With transition-state theory on optB88-vdW//r2SCAN+rVV10 (no better than guessing on published processes), we obtain for the initial uptake of bis(cyclopentadienyl)ruthenium after the inhibitor aniline (100 Pa; a layer with a one-molecule gap in each cell wherever it stays) on bare Ru(0001) versus methylated amorphous SiO2 (a model of SiOCH), with 2.8 Si-CH3 and 1.4 OH per nm² (precursor at 10 Pa) (remark: r2SCAN+rVV10 missed its lab check on sticking probabilities; first steps on ideal surfaces, not a film's selectivity; one patch of a glass that a learned potential made; the slab may have a lower form; this approach missed its lab check on selectivity; uptake on Ru(0001) may be too high; uptake on SiOCH is rough) a log10 of the ratio of the uptake rate on Ru(0001) to that on SiOCH at 150 °C of 19.1, a log10 of the ratio of the uptake rate on Ru(0001) to that on SiOCH at 250 °C of 15.3 and a log10 of the ratio of the uptake rate on Ru(0001) to that on SiOCH at 350 °C of 12.9.